formula, symmetry, case, method, remark, average vibrational quantum for electron capture by a centre of charge +4 [meV], lower limit on the Huang–Rhys factor for electron capture by a center of charge +4, classical CC-diagram barrier to nonradiative electron trapping by a defect of charge +4 [eV]
alpha-quartz GeO2, P3121, interstitial Ge, r2SCAN with HSE06 band edges, further charges may be stable, 37, 29.5, 1.80